Computed values

Compound  Space group  Case  Method  Result
zinc-blende GaAs  F-43m, no. 216  Ba_{Ga}  DFT-HSE06  (0/+) donor level above the valence band 0.34 eV; (0/+) donor level below the conduction band 1.01 eV; (-/0) acceptor level above the valence band 0.61 eV; (-/0) acceptor level below the conduction band 0.74 eV
Ca2LaIrO6  P21/c, no. 14  -  DFT-r2SCAN  principal EFG component V_zz at the Ir site 25.9 ×10²¹ V/m²; EFG asymmetry parameter η at the Ir site 0.16; unsigned quadrupole coupling constant (QCC) of Ir 511 MHz; highest ν_NQR(Ir) 257 MHz
Na2Mg2FeH8  Pbam, no. 55  300 K  DFT-r2SCAN  four-phonon scattering as a percentage of all scattering of heat-carrying phonons 16
Tl2HgSiS4  I-42m, no. 121  -  r2SCAN+rVV10  EFG asymmetry parameter η at the Tl site 0.56; principal EFG component V_zz at the Hg site -18.2 ×10²¹ V/m²; EFG asymmetry parameter η at the Hg site 0.00; unsigned quadrupole coupling constant (QCC) of Hg 170 MHz; highest ν_NQR(Hg) 85.1 MHz
MoPd9Au2  P4/mmm, no. 123  Au-197 Mossbauer data  DFT-r2SCAN  quadrupole splitting (QS) at the Au site 0.30 mm/s; principal EFG component V_zz at the Au site 2.86 ×10²¹ V/m²; EFG asymmetry parameter η at the Au site 0.00
tetragonal CdAs2(100)/cubic ZnSe(111)A  -  -  r2SCAN+rVV10  closest atomic contact across the interface 2.52 Å
Sr5P3  P63/mcm  -  r2SCAN+rVV10  energy above the ground-state hull 0.0 meV atom⁻¹; E_coh 3.76 eV atom⁻¹
Zn0.625Ni0.375O  P63mc  random alloy  DFT-r2SCAN  avg. NN spacing (Zn–O) 1.97 Å; avg. NN spacing (Ni–O) 1.97 Å
IrPdZnGa  P4mm, no. 99  Ir-193 Mossbauer data  DFT-r2SCAN  quadrupole splitting (QS) at the Ir site 0.11 mm/s
Sr5Si2N6  C2/c, no. 15  electrons as charge carriers  HSE06+SOC  (S²σ/τ)_max at T = 900 K 12 ×10¹⁰ W/(m K² s)
CaPtZn2  Cmcm  -  DFT-r2SCAN  principal EFG component V_zz at the Pt site 10.9 ×10²¹ V/m²; EFG asymmetry parameter η at the Pt site 0.12
CaLa2SnO  P4/mmm, no. 123  -  r2SCAN+rVV10  lowest plasmon energy 7.92 eV